Simulation summary

Compound	Space group	System	Theory	Remark	Result
V₃GaO₈	No. 8	-2.4% uniaxial strain along [010]	r2SCAN meta-GGA	-	V/N 11.1 A^3/atom
Au₂InO₄	No. 88	-	SevenNet-0 (machine-learned potential)	-	enthalpy of formation -0.62 eV atom⁻¹
GeAl₂O₄	No. 40	-	AM05	-	m_e* 1.02 m₀
NbPt₄	No. 87	-	vdW-DF2	without LO-TO splitting	highest optical phonon frequency at Γ 136 cm^-1
ordered In₀.₇₅Al₀.₂₅Sb₀.₅As₀.₅	No. 25	-	DFT (PBEsol)	-	shear modulus (VRH average) 24.61 GPa; Young's modulus (Voigt–Reuss–Hill average) 63.61 GPa; maximum phonon frequency at Γ (simulation cell) 317.1 cm^-1; ΔE_mix vs. Pmm2 In₃AlAs₄ and Pmm2 In₃AlSb₄ 22.22 meV per atom; Poisson's ratio (Voigt–Reuss–Hill average) 0.292; empirically estimated Vickers hardness 3.716 GPa
SrWF6	P312	-	DFT (PBEsol)	-	elastic constant C44 25.59 GPa; Poisson's ratio (Voigt–Reuss–Hill average) 0.342; speed of sound (longitudinal, polycrystalline) 2.947 km s⁻¹; shear sound speed (polycrystalline) 1.446 km s⁻¹; θ_D from elastic constants 187.8 K
Pb₂GeSSe₅	No. 156	on the lattice of Sn2GeSSe5	r2SCAN+rVV10	-	D(E) averaged from about 0.2 eV below to about 0.2 eV above E_F 0.266 states/eV per atom
MgZn₂WN₄	No. 121	-	M11	-	calculated minimum direct band gap 8.926 eV
TaNb₂V₃Mn₆	No. 65	-	AM05	doubtful: it includes the strain energy of another functional's geometry	enthalpy of formation -0.20 eV atom⁻¹
Pt₅GaP	No. 123	-3% uniaxial strain along [110]	rMS-RPBEl	-	V/N 14.7 A^3/atom
Ba₃Mg₂Cu₂As₄	No. 164	-	LDA+SOC	without LO-TO splitting	highest optical phonon frequency at Γ 285 cm^-1
graphite (carbon)	No. 194	+2% uniaxial strain along [1-100]	r2SCAN+rVV10	-	mean strain normal to the load axis -0.062 %